compound; symmetry; system; method; result
LaBi2; Cmce; -; GGA-PBE; "lattice constant a 6.588 Å; lattice constant b 6.494 Å; lattice constant c 18.84 Å; density 9.176 g/cm³; mean distance to the nearest neighbour 3.210 Å"
MgIr2Al; Fm-3m; -; GGA-PBEsol; "lattice constant a 6.051 Å; density 13.06 g/cm³; mean distance to the nearest neighbour 2.620 Å"
Ga3Al3As5Sb; P3m1; -; GGA-PBEsol; "lattice constant a 4.064 Å; lattice constant c 19.90 Å; density 4.589 g/cm³; mean distance to the nearest neighbour 2.466 Å; shortest distance from Al to its first shell of neighbours 2.460 Å; longest distance from Al to its first shell of neighbours 2.477 Å"
WMo4C5; Amm2; -0.8% biaxial strain in the (001) plane; GGA-PBEsol; "lattice constant a 2.788 Å; lattice constant b 14.35 Å; lattice constant c 5.034 Å; density 10.35 g/cm³; mean distance to the nearest neighbour 2.170 Å; shortest distance from W to its first shell of neighbours 2.168 Å"